Formula  Symmetry  Case  Theory  Result
CsRbS  P4/nmm  -  r²SCAN+rVV10  formation energy per atom -1.24 eV per atom
YAgS2  R-3m  -  r²SCAN  formation energy per atom -1.53 eV per atom
LuZr2Be3B3  P-6m2  -  r²SCAN  D_calc 6.32 g cm⁻³; energy relative to competing phases 116 meV/atom; energy of cohesion 5.60 eV per atom; DOS(EF) 0.38 per eV per atom
SO2  Aea2  -  DD-r²SCANH  difference between the lowest direct and fundamental band gaps (E_dir − Eg) in DD-r2SCANH 0.83 eV
CaMg2Cu2  I4/mmm  -  BEEF-vdW  net spin moment 0.00 Bohr magnetons per atom
rhombohedral lanthanum gallate  -  temperature: 300, grain: 20, mass of: Ga, mass: 27.0  Boltzmann equation in r²SCAN, with Ga's mass set to 27  orientation-averaged phonon thermal conductivity at 300 K from the Boltzmann transport equation using r²SCAN and a modified mass for one element 4.49 W/m-K; r2SCAN Boltzmann-transport lattice thermal conductivity κl along the best-conducting direction at 300 K after mass substitution on one element 5.39 W/m-K; minimum over directions of the lattice thermal conductivity κl at 300 K from r2SCAN Boltzmann transport with mass substitution on one element 4.04 W/m-K; ratio of κph along the most conductive direction to that along the least conductive at 300 K with one element assigned a different mass (Boltzmann transport, r²SCAN meta-GGA) 1.33; isotopically pure average lattice thermal conductivity at 300 K (r2SCAN, BTE, one element's mass changed) 4.51 W/m-K; mean phonon Γ/ω at 300 K (r2SCAN BTE, atomic mass of one species altered) 3.8 %
La2Mg  P-3m1  -  r²SCAN  formation energy per atom -0.03 eV per atom
BiSbAs  P3m1  -  r²SCAN+rVV10  formation energy per atom -0.01 eV per atom